Task: estimate the non-SCC DFTB (tight binding) result for 6H-SiC (space group P63mc) (started as P63mc (form 2)).
Answer: relative energy E_rel vs. the P63mc (form 1) polymorph -2.67 meV atom⁻¹